Calculated properties

DFT (PBE) gives BaSrTi2O6 [P4/mmm] (-1% biaxial strain in the (110) plane) a unit-cell parameter a of 3.980 Å, a unit cell dimension c of 7.892 Å, a volumetric mass density of 5.535 g/cm³, a nearest-neighbor distance averaged over all atoms of 2.132 Å, a shortest bond length from O to its first coordination sphere of 1.934 Å and a longest O bond length in the first coordination shell of 2.012 Å.